We ran r2SCAN on diffusion of interstitial H in gold (path: the lowest for long-range travel) (remark: the same calculation in PBEsol missed its lab check) and found that its lowest eigenvalue of the saddle-point elastic dipole tensor relative to the orientation-averaged ground state (positive for lattice expansion) is -0.7 eV, its intermediate principal value of the saddle-point elastic dipole tensor relative to the orientation-averaged ground state (positive = expansive) is -0.2 eV and its highest principal value of the activation elastic dipole tensor (saddle point minus orientation-averaged ground state, positive for expansion) is -0.2 eV.

We ran PBEsol on diffusion of interstitial Ca in silicon (path: the lowest for long-range travel, charge +2) (remark: the same calculation in r2SCAN missed its lab check) and found that its lowest eigenvalue of the saddle-point elastic dipole tensor relative to the orientation-averaged ground state (positive for lattice expansion) is -8.9 eV, its intermediate principal value of the saddle-point elastic dipole tensor relative to the orientation-averaged ground state (positive = expansive) is 7.3 eV and its highest principal value of the activation elastic dipole tensor (saddle point minus orientation-averaged ground state, positive for expansion) is 7.3 eV.

We ran r2SCAN on the Te–vacancy pair moving on the Ge sublattice in germanium (path: the lowest for long-range travel, charge -2) (remark: this method missed its lab check) and found that its lowest eigenvalue of the saddle-point elastic dipole tensor relative to the orientation-averaged ground state (positive for lattice expansion) is -4.2 eV, its intermediate principal value of the saddle-point elastic dipole tensor relative to the orientation-averaged ground state (positive = expansive) is 1.0 eV and its highest principal value of the activation elastic dipole tensor (saddle point minus orientation-averaged ground state, positive for expansion) is 2.8 eV.

When diffusion of interstitial Cu in rhombohedral lanthanum aluminate (path: the lowest for long-range travel, charge +2) is calculated with HSE06 (remark: rough, as the host's stress is far from linear; the supercell may bias an open shell's anisotropy; depends on the cell's size; not checked against measurements), the lowest eigenvalue of the saddle-point elastic dipole tensor relative to the orientation-averaged ground state (positive for lattice expansion) is -9.8 eV, the intermediate principal value of the saddle-point elastic dipole tensor relative to the orientation-averaged ground state (positive = expansive) is -6.2 eV and the highest principal value of the activation elastic dipole tensor (saddle point minus orientation-averaged ground state, positive for expansion) is 31.8 eV.

When Si migration by the interstitial mechanism in C [Fd-3m] (path: the lowest for long-range travel, charge 0) is calculated with HSE06 (remark: a change of spin could lower the barrier; the same calculation in r2SCAN missed its lab check), the lowest eigenvalue of the saddle-point elastic dipole tensor relative to the orientation-averaged ground state (positive for lattice expansion) is -42.8 eV, the intermediate principal value of the saddle-point elastic dipole tensor relative to the orientation-averaged ground state (positive = expansive) is 4.6 eV and the highest principal value of the activation elastic dipole tensor (saddle point minus orientation-averaged ground state, positive for expansion) is 26.2 eV.

When N migration by the vacancy mechanism in beta-Ga2O3 [C2/m] (path: the lowest for long-range travel along one line, on O's site, paired with a vacancy of O, charge -1) is calculated with PBEsol (remark: a rival form or path lies close; not checked against measurements), the lowest eigenvalue of the saddle-point elastic dipole tensor relative to the orientation-averaged ground state (positive for lattice expansion) is -1.6 eV, the intermediate principal value of the saddle-point elastic dipole tensor relative to the orientation-averaged ground state (positive = expansive) is 5.3 eV and the highest principal value of the activation elastic dipole tensor (saddle point minus orientation-averaged ground state, positive for expansion) is 12.4 eV.

We ran RPBE on the Al–vacancy pair moving on the Ni sublattice in nickel (path: the lowest for long-range travel) (remark: a rival form or path lies close; this method missed its lab check) and found that its lowest eigenvalue of the saddle-point elastic dipole tensor relative to the orientation-averaged ground state (positive for lattice expansion) is -1.0 eV, its intermediate principal value of the saddle-point elastic dipole tensor relative to the orientation-averaged ground state (positive = expansive) is -0.1 eV and its highest principal value of the activation elastic dipole tensor (saddle point minus orientation-averaged ground state, positive for expansion) is 7.4 eV.

We ran HSE06 on diffusion of interstitial Si in zinc oxide (path: the lowest for long-range travel within one plane, charge +4) (remark: a rival form or path lies close; not checked against measurements) and found that its lowest eigenvalue of the saddle-point elastic dipole tensor relative to the orientation-averaged ground state (positive for lattice expansion) is 6.1 eV, its intermediate principal value of the saddle-point elastic dipole tensor relative to the orientation-averaged ground state (positive = expansive) is 12.6 eV and its highest principal value of the activation elastic dipole tensor (saddle point minus orientation-averaged ground state, positive for expansion) is 14.9 eV.

When the C–vacancy pair moving on the O sublattice in sapphire (alumina) (path: the lowest for long-range travel, charge 0) is calculated with PBEsol (remark: a rival form or path lies close; not checked against measurements), the lowest eigenvalue of the saddle-point elastic dipole tensor relative to the orientation-averaged ground state (positive for lattice expansion) is -15.1 eV, the intermediate principal value of the saddle-point elastic dipole tensor relative to the orientation-averaged ground state (positive = expansive) is 7.8 eV and the highest principal value of the activation elastic dipole tensor (saddle point minus orientation-averaged ground state, positive for expansion) is 26.0 eV.

When Si migration by the vacancy mechanism in wurtzite GaN [P63mc] (path: the lowest for long-range travel within one plane, on Ga's site, paired with a vacancy of Ga, charge -2) is calculated with PBEsol (remark: a rival form or path lies close; not checked against measurements), the lowest eigenvalue of the saddle-point elastic dipole tensor relative to the orientation-averaged ground state (positive for lattice expansion) is -12.0 eV, the intermediate principal value of the saddle-point elastic dipole tensor relative to the orientation-averaged ground state (positive = expansive) is -8.9 eV and the highest principal value of the activation elastic dipole tensor (saddle point minus orientation-averaged ground state, positive for expansion) is 4.3 eV.

When diffusion of interstitial K in 4H-silicon carbide (path: the lowest for long-range travel within one plane, charge +1) is calculated with PBEsol (remark: depends on the cell's size; not checked against measurements), the lowest eigenvalue of the saddle-point elastic dipole tensor relative to the orientation-averaged ground state (positive for lattice expansion) is -4.2 eV, the intermediate principal value of the saddle-point elastic dipole tensor relative to the orientation-averaged ground state (positive = expansive) is -3.6 eV and the highest principal value of the activation elastic dipole tensor (saddle point minus orientation-averaged ground state, positive for expansion) is 8.4 eV.

When O migration by the interstitial mechanism in NiSi2 [Fm-3m] (path: the lowest for long-range travel) is calculated with RPBE (remark: not checked against measurements), the lowest eigenvalue of the saddle-point elastic dipole tensor relative to the orientation-averaged ground state (positive for lattice expansion) is -7.0 eV, the intermediate principal value of the saddle-point elastic dipole tensor relative to the orientation-averaged ground state (positive = expansive) is -2.3 eV and the highest principal value of the activation elastic dipole tensor (saddle point minus orientation-averaged ground state, positive for expansion) is 2.9 eV.

We ran PBEsol on the Ru–vacancy pair moving on the Ir sublattice in iridium (path: the lowest for long-range travel) (remark: a rival form or path lies close; this method missed its lab check) and found that its lowest eigenvalue of the saddle-point elastic dipole tensor relative to the orientation-averaged ground state (positive for lattice expansion) is 0.6 eV, its intermediate principal value of the saddle-point elastic dipole tensor relative to the orientation-averaged ground state (positive = expansive) is 4.8 eV and its highest principal value of the activation elastic dipole tensor (saddle point minus orientation-averaged ground state, positive for expansion) is 18.7 eV.

When the Cu–vacancy pair moving on the W sublattice in tungsten (path: the lowest for long-range travel) is calculated with RPBE (remark: the same calculation in PBEsol missed its lab check), the lowest eigenvalue of the saddle-point elastic dipole tensor relative to the orientation-averaged ground state (positive for lattice expansion) is -4.4 eV, the intermediate principal value of the saddle-point elastic dipole tensor relative to the orientation-averaged ground state (positive = expansive) is 2.5 eV and the highest principal value of the activation elastic dipole tensor (saddle point minus orientation-averaged ground state, positive for expansion) is 2.9 eV.

We ran r2SCAN on the F–vacancy pair moving on the O sublattice in cubic yttrium oxide (path: the lowest for long-range travel, charge +1) (remark: a rival form or path lies close; not checked against measurements) and found that its lowest eigenvalue of the saddle-point elastic dipole tensor relative to the orientation-averaged ground state (positive for lattice expansion) is -6.0 eV, its intermediate principal value of the saddle-point elastic dipole tensor relative to the orientation-averaged ground state (positive = expansive) is 0.5 eV and its highest principal value of the activation elastic dipole tensor (saddle point minus orientation-averaged ground state, positive for expansion) is 4.6 eV.

We ran r2SCAN on diffusion of interstitial F in niobium (path: the lowest for long-range travel) (remark: an unconfirmed saddle; the same calculation in PBEsol missed its lab check) and found that its lowest eigenvalue of the saddle-point elastic dipole tensor relative to the orientation-averaged ground state (positive for lattice expansion) is 0.4 eV, its intermediate principal value of the saddle-point elastic dipole tensor relative to the orientation-averaged ground state (positive = expansive) is 3.4 eV and its highest principal value of the activation elastic dipole tensor (saddle point minus orientation-averaged ground state, positive for expansion) is 3.4 eV.

We ran RPBE on diffusion of interstitial N in ruthenium (path: the lowest for long-range travel along one line) (remark: a rival form or path lies close; the same calculation in PBEsol missed its lab check) and found that its lowest eigenvalue of the saddle-point elastic dipole tensor relative to the orientation-averaged ground state (positive for lattice expansion) is -6.3 eV, its intermediate principal value of the saddle-point elastic dipole tensor relative to the orientation-averaged ground state (positive = expansive) is 9.1 eV and its highest principal value of the activation elastic dipole tensor (saddle point minus orientation-averaged ground state, positive for expansion) is 9.1 eV.

We ran r2SCAN on the B–vacancy pair moving on the La sublattice in hexagonal lanthanum oxide (path: the lowest for long-range travel within one plane, charge -3) (remark: a rival form or path lies close; not checked against measurements) and found that its lowest eigenvalue of the saddle-point elastic dipole tensor relative to the orientation-averaged ground state (positive for lattice expansion) is -14.1 eV, its intermediate principal value of the saddle-point elastic dipole tensor relative to the orientation-averaged ground state (positive = expansive) is -7.1 eV and its highest principal value of the activation elastic dipole tensor (saddle point minus orientation-averaged ground state, positive for expansion) is 4.8 eV.

We ran PBEsol on diffusion of interstitial H in fluorite calcium fluoride (path: the lowest for long-range travel, charge +1) (remark: not checked against measurements) and found that its lowest eigenvalue of the saddle-point elastic dipole tensor relative to the orientation-averaged ground state (positive for lattice expansion) is -1.1 eV, its intermediate principal value of the saddle-point elastic dipole tensor relative to the orientation-averaged ground state (positive = expansive) is -0.5 eV and its highest principal value of the activation elastic dipole tensor (saddle point minus orientation-averaged ground state, positive for expansion) is 3.0 eV.

We ran HSE06 on the Ge–vacancy pair moving on the In sublattice in indium phosphide (path: the lowest for long-range travel, charge -2) (remark: the same calculation in r2SCAN missed its lab check) and found that its lowest eigenvalue of the saddle-point elastic dipole tensor relative to the orientation-averaged ground state (positive for lattice expansion) is -4.1 eV, its intermediate principal value of the saddle-point elastic dipole tensor relative to the orientation-averaged ground state (positive = expansive) is -2.8 eV and its highest principal value of the activation elastic dipole tensor (saddle point minus orientation-averaged ground state, positive for expansion) is 5.3 eV.

We ran PBEsol on W migration by the vacancy mechanism in Al [Fm-3m] (path: the lowest for long-range travel, on Al's site, paired with a vacancy of Al) (remark: this method missed its lab check) and found that its lowest eigenvalue of the saddle-point elastic dipole tensor relative to the orientation-averaged ground state (positive for lattice expansion) is -3.9 eV, its intermediate principal value of the saddle-point elastic dipole tensor relative to the orientation-averaged ground state (positive = expansive) is 1.3 eV and its highest principal value of the activation elastic dipole tensor (saddle point minus orientation-averaged ground state, positive for expansion) is 7.5 eV.

We ran HSE06 on diffusion of interstitial Li in bixbyite indium oxide [Ia-3] (path: the lowest for long-range travel, charge +1) (remark: not checked against measurements) and found that its lowest eigenvalue of the saddle-point elastic dipole tensor relative to the orientation-averaged ground state (positive for lattice expansion) is -5.0 eV, its intermediate principal value of the saddle-point elastic dipole tensor relative to the orientation-averaged ground state (positive = expansive) is 0.6 eV and its highest principal value of the activation elastic dipole tensor (saddle point minus orientation-averaged ground state, positive for expansion) is 1.8 eV.

When diffusion of interstitial C in CuAu-type In0.5Ga0.5As (an ordered alloy, path: the lowest for long-range travel within one plane, charge +2) is calculated with r2SCAN (remark: a rival form or path lies close; not checked against measurements), the lowest eigenvalue of the saddle-point elastic dipole tensor relative to the orientation-averaged ground state (positive for lattice expansion) is -5.0 eV, the intermediate principal value of the saddle-point elastic dipole tensor relative to the orientation-averaged ground state (positive = expansive) is 3.8 eV and the highest principal value of the activation elastic dipole tensor (saddle point minus orientation-averaged ground state, positive for expansion) is 5.9 eV.

We ran PBEsol on diffusion of interstitial C in polar orthorhombic hafnium oxide [Pca2_1] (path: the lowest for long-range travel along one line, charge -2) (remark: a rival form or path lies close; not checked against measurements) and found that its lowest eigenvalue of the saddle-point elastic dipole tensor relative to the orientation-averaged ground state (positive for lattice expansion) is -2.5 eV, its intermediate principal value of the saddle-point elastic dipole tensor relative to the orientation-averaged ground state (positive = expansive) is 3.6 eV and its highest principal value of the activation elastic dipole tensor (saddle point minus orientation-averaged ground state, positive for expansion) is 16.7 eV.